With r2SCAN+rVV10, we obtain for a single Zn adatom on monolayer h-BN a nearest-neighbor N distance at the lowest-energy site of 3.39 Å, a zad − z_top(clean) at the lowest-energy site of 3.22 Å, a net atomic charge from Bader analysis at the most stable site of 0.02 e and a magnitude of the adatom's Hirshfeld magnetic moment (spin only) at the lowest-energy site of 0.00 μB.